r2SCAN on HSE06 geometries gives a niobium substitutional on hafnium paired with a strontium substitutional on hafnium (NbHf–SrHf) in monoclinic HfO2 (charge 0, spin 1/2, about C1 symmetry, nucleus: O with 2 Hf at 2.03 to 2.09 Å, 1 O at 2.08 Å and 1 Sr at 2.37 Å, with the most spin) (remark: this charge is never the stable one) an electric quadrupole interaction constant eQV_zz/h of O-17 of -8.08 MHz and a Voronoi spin population of the atom of 0.517 electrons.
r2SCAN on HSE06 geometries predicts that a manganese substitutional on titanium (MnTi) in anatase TiO2 (charge +1, spin 2, about Cs symmetry, nucleus: O with 1 Mn at 1.88 Å and 2 Ti at 1.95 Å, 1.88 Å from the atom with the most spin) (remark: a lower, rearranged state exists; a state with opposed spins is lower; the ground state is unsure) has an electric quadrupole interaction constant eQV_zz/h of O-17 of 2.80 MHz and a Voronoi spin population of the atom of 0.020 electrons.
r2SCAN on HSE06 geometries predicts that a boron substitutional on magnesium paired with an oxygen monovacancy (BMg–VO) in B1 MgO (charge 0, spin 1/2, about Cs symmetry, nucleus: O with 5 Mg at 1.96 to 2.05 Å, 2.81 Å from the atom with the most spin, mean of 2 alike) has an electric quadrupole interaction constant eQV_zz/h of O-17 of 1.60 MHz and a Voronoi spin population of the atom of 0.036 electrons.
r2SCAN on HSE06 geometries predicts that F on O's site next to N on O's site in monoclinic ZrO2 (space group P21/c) (charge -1, spin 1/2, on the O site with 4 Zr at a mean 2.21 Å and the O site with 3 Zr at a mean 2.09 Å, about C1 symmetry, nucleus: O with 4 Zr at 2.14 to 2.27 Å, 3.87 Å from the atom with the most spin) has an electric quadrupole interaction constant eQV_zz/h of O-17 of -0.61 MHz and a Voronoi spin population of the atom of 0.034 electrons.
r2SCAN on HSE06 geometries predicts that Y on Zr's site next to a vacancy of O in ZrSiO4 (space group I41/amd) (charge 0, spin 1/2, about Cs symmetry, nucleus: O with 1 Si at 1.62 Å, 1 Zr at 2.12 Å and 1 Y at 2.34 Å, 3.53 Å from the atom with the most spin, mean of 2 alike) (remark: this charge is never the stable one) has an electric quadrupole interaction constant eQV_zz/h of O-17 of -2.98 MHz and a Voronoi spin population of the atom of 0.019 electrons.
DD-PBE0 on HSE06 geometries gives a silicon substitutional on germanium paired with a germanium monovacancy (SiGe–VGe) in rutile GeO2 (space group P4_2/mnm, No. 136) (charge -2, spin 1, about C1 symmetry, nucleus: O with 2 Ge at 1.77 to 1.78 Å, 2.91 Å from the atom with the most spin) (remark: the sign means little, as η is near 1) an electric quadrupole interaction constant eQV_zz/h of O-17 of -6.87 MHz.
hybrid DFT (HSE06) predicts that an oxygen–yttrium divacancy (VO–VY) in cubic Y2O3 (space group Ia-3, No. 206) (charge -2, spin 1/2, on the Y site with 6 O at a mean 2.28 Å, about C1 symmetry, nucleus: O with 4 Y at 2.22 to 2.34 Å, 4.29 Å from the atom with the most spin) (remark: the sign means little, as η is near 1) has an electric quadrupole interaction constant eQV_zz/h of O-17 of 0.75 MHz and an EFG asymmetry parameter η of 0.91.
DD-PBE0 on HSE06 geometries gives a sulfur substitutional on oxygen (SO) in wurtzite ZnO (charge +1, spin 1/2, about C1 symmetry, nucleus: O with 4 Zn at 1.94 to 1.99 Å, 3.28 Å from the atom with the most spin) (remark: this charge is never the stable one; not fully relaxed; probably depends on the cell's size; sensitive to the k-mesh; the sign means little, as η is near 1) an electric quadrupole interaction constant eQV_zz/h of O-17 of 0.59 MHz.
r2SCAN on HSE06 geometries gives a tungsten substitutional on hafnium paired with an oxygen self-interstitial (W_Hf–O_i) in HfZrO4 (space group Pc, No. 7) (polar orthorhombic phase, Hf and Zr in alternate (001) planes, charge -1, spin 1/2, about C1 symmetry, nucleus: O with 1 W at 1.99 Å, 1 Hf at 2.11 Å and 1 Zr at 2.16 Å, part of the defect, 1.99 Å from the atom with the most spin) an electric quadrupole interaction constant eQV_zz/h of O-17 of -3.45 MHz and a Voronoi spin population of the atom of 0.052 electrons.
r2SCAN on HSE06 geometries predicts that F on O's site next to Mg on Ga's site in β-Ga2O3 (space group C2/m) (charge +1, spin 1/2, on the O site with 3 Ga at a mean 1.91 Å and the Ga site with 6 O at a mean 2.00 Å, about C1 symmetry, nucleus: O with 3 Ga at 1.84 to 1.97 Å, 3.04 Å from the atom with the most spin) has an electric quadrupole interaction constant eQV_zz/h of O-17 of 4.16 MHz and a Voronoi spin population of the atom of 0.041 electrons.
DD-PBE0 on HSE06 geometries gives a sulfur substitutional on oxygen paired with a silicon monovacancy (SO–VSi) in alpha-quartz SiO2 (space group P3_221, No. 154) (charge +1, spin 1/2, about C1 symmetry, nucleus: O with 1 Si at 1.59 Å, 2.07 Å from the atom with the most spin) (remark: this charge is never the stable one; the sign means little, as η is near 1) an electric quadrupole interaction constant eQV_zz/h of O-17 of -5.36 MHz.